Calculated properties

Calculations on the reaction O-SiMe3* + Hf(NEtMe)4 → O-Hf(NEtMe)3* + SiMe3(NEtMe) (inhibitor's displacement; following O-H* + SiMe3(NMe2) → O-SiMe3* + HNMe2; the grafted Si is bonded to one O of the surface) on α-cristobalite SiO2(101) with 4.9 single silanols per nm² (1.63 nm² cell) with ωB97M-V//r2SCAN+rVV10 (remark: not checked against measurements; a higher saddle may lie on the way; includes a rearrangement after desorption) yield an overall reaction barrier, maximum energy rise from any state to a subsequent state, including product desorption of 2.23 eV.
Calculations on the reaction N-H* + SiH3(NSi2H6) → N-SiH2(NSi2H6)* + H2 (first ligand exchange) on β-phase Si3N4(0001) with surface group densities of 6.0 nm⁻² (NH2) and 6.0 nm⁻² (NH) (1.50 nm² cell) with rev-vdW-DF2//r2SCAN+rVV10 (remark: r2SCAN+rVV10 missed its lab check on barriers; includes a rearrangement after desorption) yield an overall reaction barrier, maximum energy rise from any state to a subsequent state, including product desorption of 1.19 eV.
Calculations on the reaction GeH4(g) + Cl* → H* + GeH3Cl(g) (exchange with a surface group; the two bonds swap partners) at a surface Si atom on Cl-covered Si(001)-2×1, strained by −1.5% in its plane (2.29 nm² cell) with HSE06-D3(BJ)//r2SCAN+rVV10 (remark: not checked against measurements; includes a rearrangement after desorption) yield an overall reaction barrier, maximum energy rise from any state to a subsequent state, including product desorption of 1.65 eV.
Calculations on the etch step *RhF + *F → RhF2(g) (the Rh is an adatom, and takes F from the terrace) on Rh(111) with 4.0×10¹⁴ cm⁻² F adsorbed on the terrace (0.99 nm² cell) with rev-vdW-DF2//r2SCAN+rVV10 (remark: not checked against measurements; its electronic state is in doubt; r2SCAN+rVV10's magnetism here may be an artefact; the open-shell product is less sure; the saddle may be that of another motion) yield an overall activation energy with desorption included, taken as the largest climb from any state to a later one of 3.20 eV.
Calculations on the reaction GeH4(g) + Cl* → H* + GeH3Cl(g) (exchange with a surface group; the two bonds swap partners) at a surface Si atom on Cl-terminated Si(001)-(2×1) with one subsurface P atom directly below the reaction site (2.36 nm² cell) with rev-vdW-DF2//r2SCAN+rVV10 (remark: not checked against measurements; a lower path may exist; includes a rearrangement after desorption) yield an overall reaction barrier, maximum energy rise from any state to a subsequent state, including product desorption of 1.36 eV.
With r2SCAN+rVV10 on rescaled rev-vdW-DF2 geometries, we obtain for indiffusion of atomic boron at the aluminum/nickel-terminated NiAl(110) surface (1.4 B atoms/nm², from its most stable site up to 2.15 Å deep to that 2.15 to 4.3 Å deep) (remark: not checked against measurements) an overall energy barrier without zero-point correction of 1.11 eV.
With RPBE on rescaled rev-vdW-DF2 geometries, we obtain for H diffusion into the stepped Mo(321) surface (the most weakly bound atom of an adsorbed layer of 14.4 H atoms/nm² (8 per cell), with the others left on the surface, from its most stable site on the surface to that up to 2.15 Å deep) (remark: not checked against measurements) an overall energy barrier without zero-point correction of 0.80 eV.
Calculations on the reaction O-H* + Al(OiPr)3 → O-Al(OiPr)2* + iPrOH (first ligand exchange) on hydroxylated α-Al2O3(0001), with 15.3 bridging OH per nm² (1.37 nm² cell) with ωB97M-V//r2SCAN+rVV10 (remark: r2SCAN+rVV10 missed its lab check on barriers; other bonds change too) yield an overall reaction barrier, maximum energy rise from any state to a subsequent state, including product desorption of 1.44 eV.